| crystal | system | theory | remark | electrostatic potential difference at s = 0.26 Å (top vacuum minus bottom vacuum) [V] | electrostatic potential difference at s = 0.52 Å (top vacuum minus bottom vacuum) [V] | electrostatic potential difference at s = 0.79 Å (top vacuum minus bottom vacuum) [V] | electrostatic potential difference at s = 1.06 Å (top vacuum minus bottom vacuum) [V] | electrostatic potential difference at s = 1.32 Å (top vacuum minus bottom vacuum) [V] | electrostatic potential difference at s = 1.62 Å (top vacuum minus bottom vacuum) [V] |
|---|---|---|---|---|---|---|---|---|---|
| an α-In2Se3-type monolayer of Ga2O3 | uniform polarization reversal at fixed lattice, starting with the fourfold metal below and sixfold above, s is the path length over all atoms | r²SCAN+rVV10 | not checked against measurements | -2.80 | -2.60 | -2.25 | -1.76 | -1.26 | -0.52 |